Computed values

ZrTi3Co2 (Cmcm) by DFT (r2SCAN) → plasma frequency 2.20 eV, rms Fermi velocity 1.89 ×10⁵ m/s, resistivity times mean free path 20.8 ×10⁻¹⁶ Ω m², lowest plasma frequency 2.13 eV, highest plasma frequency 2.24 eV, resistivity times mean free path along best axis 19.6 ×10⁻¹⁶ Ω m²